First-principles data

## 1L CuInP2S6 (CuInP2S6 structure type), at -2% biaxial strain, uniform polarization reversal at fixed lattice, starting with the dipole pointing up, s is the path length over all atoms
r²SCAN+rVV10 results
remark: not checked against measurements
height of the mobile cation above the layer's middle at s = 0.24 Å: 1.13 Å
height of the mobile cation above the layer's middle at s = 0.48 Å: 0.90 Å
height of the mobile cation above the layer's middle at s = 0.71 Å: 0.68 Å
height of the mobile cation above the layer's middle at s = 0.95 Å: 0.46 Å
height of the mobile cation above the layer's middle at s = 1.17 Å: 0.24 Å
height of the mobile cation above the layer's middle at s = 1.43 Å: 0.00 Å